a mean-field microkinetic model on RPBE//rev-vdW-DF2 (worse than guessing on published processes) run on thermal ALD of Ru on Ru(10-11) using (ethylbenzene)(1,3-cyclohexadiene)Ru(0) followed by CH3OH, doses: 10 Pa for 2 s then 100 Pa for 10 s, with 5 s purges, PhEt: ethylbenzene, chd: 1,3-cyclohexadiene (remark: this model missed its lab check; the model has no sink for the precursor's carbon, so any that stays limits growth; no growth of Ru; that may be false, as this functional puts deposition too far uphill) finished: net Ru growth per cycle (100 °C) = 0.00 atoms/nm², net Ru growth per cycle (200 °C) = 0.00 atoms/nm², net Ru growth per cycle (300 °C) = 0.0095 atoms/nm², net Ru growth per cycle (400 °C) = 0.018 atoms/nm²